First-principles data

When an inhibitor layer of butanethiol (bound by BuSH + OH* → C4H9S* + H2O) on amorphous SiO2 with 4.1 OH per nm² (1.45 nm² cell) is calculated with r2SCAN+rVV10 (remark: this method missed its lab check on layers' densities and losses; one patch of a glass that a learned potential made; the slab has a lower form; this layer may not form), the reaction energy per molecule for raising the grafting density from 0 to 0.7 nm⁻² is 0.24 eV, the reaction energy per molecule for raising the grafting density from 0.7 to 1.4 nm⁻² is 0.35 eV, the reaction energy per molecule for raising the grafting density from 1.4 to 2.1 nm⁻² is 0.22 eV and the reaction energy per molecule for raising the grafting density from 2.1 to 2.8 nm⁻² is 0.34 eV.

When an ordered monolayer of the thiol C4H10S (R-SH → RS* + H*, R = butyl, H* on a surface anion) on bare (101) surface of anatase TiO2 is calculated with optB88-vdW on rev-vdW-DF2 geometries (remark: not checked against measurements; a small difference, which magnifies errors; at one density or more, protons moved, so the layer isn't quite the equation's product), the reaction energy per additional molecule as coverage goes from 2.58 to 3.45 nm⁻² (negative if favourable) is -0.9 eV and the reaction energy per additional molecule as coverage goes from 3.45 to 5.17 nm⁻² (negative if favourable) is -1.2 eV.

We ran BEEF-vdW on rev-vdW-DF2 geometries on an ordered monolayer of the amine C6H7N (R-NH2 → RNH2*, R = phenyl) on clean ruthenium (0001) surface (remark: not checked against measurements; a small difference, which magnifies errors; at one density or more, not every molecule is bonded to the surface) and found that its reaction energy per additional molecule as coverage goes from 3.97 to 4.54 nm⁻² (negative if favourable) is -0.3 eV.

We ran rev-vdW-DF2//r2SCAN+rVV10 on an inhibitor layer of aniline (bound by aniline → C6H6N* + ½ H2) on bare TiN(100) (1.78 nm² cell) (remark: r2SCAN+rVV10 missed its lab check on layers' densities and losses; its electronic state is in doubt) and found that its reaction energy per molecule for raising the grafting density from 0 to 0.6 nm⁻² is -0.99 eV, its reaction energy per molecule for raising the grafting density from 0.6 to 1.1 nm⁻² is -1.03 eV, its reaction energy per molecule for raising the grafting density from 1.1 to 1.7 nm⁻² is -1.08 eV, its reaction energy per molecule for raising the grafting density from 1.7 to 2.2 nm⁻² is -1.09 eV, its reaction energy per molecule for raising the grafting density from 2.2 to 2.8 nm⁻² is -0.98 eV and its reaction energy per molecule for raising the grafting density from 2.8 to 3.4 nm⁻² is -1.03 eV.

We ran BEEF-vdW on rev-vdW-DF2 geometries on an ordered monolayer of the amine C4H11N (R-NH2 → RNH2*, R = butyl) on pristine m-HfO2(001) (remark: not checked against measurements; a small difference, which magnifies errors; at one density or more, includes a rearrangement of the surface) and found that its reaction energy per additional molecule as coverage goes from 2.53 to 3.79 nm⁻² (negative if favourable) is -0.9 eV.

When an ordered monolayer of the alcohol C18H38O (R-OH → RO* + ½ H2, R = octadecyl) on bare W(110) is calculated with BEEF-vdW on rev-vdW-DF2 geometries (remark: not checked against measurements; a small difference, which magnifies errors), the reaction energy per additional molecule as coverage goes from 3.54 to 4.04 nm⁻² (negative if favourable) is -2.1 eV and the reaction energy per additional molecule as coverage goes from 4.04 to 4.72 nm⁻² (negative if favourable) is -2.9 eV.

When an ordered monolayer of the carboxylic acid C7H6O2 (R-COOH → RCOO* + ½ H2, R = phenyl) on bare Cu(100) is calculated with optB88-vdW on rev-vdW-DF2 geometries (remark: not checked against measurements; a small difference, which magnifies errors), the reaction energy per additional molecule as coverage goes from 3.94 to 4.51 nm⁻² (negative if favourable) is -1.5 eV and the reaction energy per additional molecule as coverage goes from 4.51 to 5.26 nm⁻² (negative if favourable) is -1.5 eV.

When an ordered monolayer of the phosphonic acid C6H7O3P (R-PO(OH)2 → RPO3H* + ½ H2, R = phenyl) on bare Mo(110) is calculated with r2SCAN+rVV10 on rev-vdW-DF2 geometries (remark: not checked against measurements; a small difference, which magnifies errors), the reaction energy per additional molecule as coverage goes from 3.58 to 4.09 nm⁻² (negative if favourable) is -3.8 eV and the reaction energy per additional molecule as coverage goes from 4.09 to 4.77 nm⁻² (negative if favourable) is -4.5 eV.

When an ordered monolayer of the alkene C12H7F17 (Si-H* + R-CH=CH2 → Si-CH2CH2R*, R = 1H,1H,2H,2H-perfluorodecyl) on (2×1)-reconstructed Si(100) surface with each dimer atom capped by a single H is calculated with optB88-vdW on rev-vdW-DF2 geometries (remark: not checked against measurements; a small difference, which magnifies errors), the reaction energy per additional molecule as coverage goes from 2.26 to 3.38 nm⁻² (negative if favourable) is -2.9 eV.

We ran r2SCAN+rVV10 on rev-vdW-DF2 geometries on an ordered monolayer of the thiol C11H24OS (R-SH → RS* + H*, R = 11-hydroxyundecyl, H* on a surface anion) on bare Cu2O(111) (remark: not checked against measurements; a non-stoichiometric surface may be more stable; a small difference, which magnifies errors; at one density or more, the molecules pull a cation off the surface, and may etch it; at one density or more, includes a rearrangement of the surface) and found that its reaction energy per additional molecule as coverage goes from 3.23 to 4.84 nm⁻² (negative if favourable) is -2.9 eV.

We ran rev-vdW-DF2//r2SCAN+rVV10 on an inhibitor layer of pyridine (bound by pyridine → C5H4N* + H*) on amorphous MoO3 with 4.1 OH per nm² (a model of molybdenum's native oxide) (1.46 nm² cell) (remark: r2SCAN+rVV10 missed its lab check on layers' densities and losses; its electronic state is in doubt; one patch of a glass that a learned potential made; sensitive to the site; some protons have moved; this layer may not form) and found that its reaction energy per molecule for raising the grafting density from 0 to 0.7 nm⁻² is -1.65 eV and its reaction energy per molecule for raising the grafting density from 0.7 to 1.4 nm⁻² is -0.98 eV.

When an inhibitor layer of 1,2,4-triazole (bound by triazole + OH* → C2H2N3* + H2O) on amorphous Al2O3 with 7.2 OH/nm² (in-plane cell area 1.11 nm²) is calculated with rev-vdW-DF2//r2SCAN+rVV10 (remark: r2SCAN+rVV10 missed its lab check on layers' densities and losses; another form might fill its gaps; one patch of a glass that a learned potential made; sensitive to the site; some protons have moved; the slab has a lower form), the reaction energy per molecule for raising the grafting density from 1.8 to 2.7 nm⁻² is -0.35 eV and the reaction energy per molecule for raising the grafting density from 2.7 to 3.6 nm⁻² is 0.16 eV.

We ran BEEF-vdW on rev-vdW-DF2 geometries on an ordered monolayer of the phosphonic acid C2H7O3P (R-PO(OH)2 → RPO3H* + H*, R = ethyl, H* on a surface anion) on pristine m-ZrO2(-111) (remark: not checked against measurements; a small difference, which magnifies errors; at one density or more, a proton has passed between the heads, so the equation gives their average form; at one density or more, protons moved, so the layer isn't quite the equation's product) and found that its reaction energy per additional molecule as coverage goes from 2.25 to 4.51 nm⁻² (negative if favourable) is -1.4 eV.

When an ordered monolayer of the alkyne C20H38 (R-C≡CH → RCC* + ½ H2, R = octadecyl) on clean gold (111) surface is calculated with r2SCAN+rVV10 on rev-vdW-DF2 geometries (remark: not checked against measurements; without the herringbone reconstruction; a small difference, which magnifies errors), the reaction energy per additional molecule as coverage goes from 3.92 to 4.58 nm⁻² (negative if favourable) is -1.3 eV and the reaction energy per additional molecule as coverage goes from 4.58 to 5.49 nm⁻² (negative if favourable) is -1.2 eV.

We ran r2SCAN+rVV10 on rev-vdW-DF2 geometries on an ordered monolayer of the silanetriol C4H12O3Si (O-H* + R-Si(OH)3 → O-Si(OH)2R* + H2O, R = butyl) on β-Si3N4(0001) surface with 6.0 OH/nm² and 6.0 NH/nm² (remark: not checked against measurements; the silanes aren't cross-linked; a small difference, which magnifies errors) and found that its reaction energy per additional molecule as coverage goes from 2.00 to 4.00 nm⁻² (negative if favourable) is -0.7 eV.

We ran optB88-vdW on rev-vdW-DF2 geometries on an ordered monolayer of the thiol C12H26S (R-SH → RS* + H*, R = dodecyl, H* on a surface anion) on bare rutile SnO2(110) (remark: not checked against measurements; sensitive to the slab's thickness; a small difference, which magnifies errors) and found that its reaction energy per additional molecule as coverage goes from 2.33 to 3.11 nm⁻² (negative if favourable) is -2.7 eV.